v2-sregTM run on zircon-type praseodymium chromate(V) finished: magnetization M = 0.5 μB/atom
r²SCAN run on Fe6Co, film with its surfaces parallel to the (11-20) planes, ≈10-Å-thick layer, film plane {321} in the underlying cubic frame, outermost Fe exchanged for Al finished: magnetization M = 2.1 μB/atom
r²SCAN run on Zn2In3MnS8 in R-3m finished: magnetization M = 0.3 μB/atom
r²SCAN run on Ni2Fe2CoPd2 in Pm finished: magnetization M = 1.4 μB/atom
PBEsol run on Mn3CuO4 in Fmmm finished: magnetization M = 1.3 μB/atom
r²SCAN run on Mg4FeRh5 in P4/mmm, (101) slab, 12.0 Å thick film (remark: doubtful) finished: magnetization M = 0.4 μB/atom
HISS run on Sr2RhCuO6, film with its surfaces parallel to the (100) planes, approx. thickness 10 Å, N instead of the outermost O finished: magnetization M = 0.3 μB/atom
r2SCAN+D3(BJ)-ATM run on ZrTiVSe6 in Cm finished: magnetization M = 0.1 μB/atom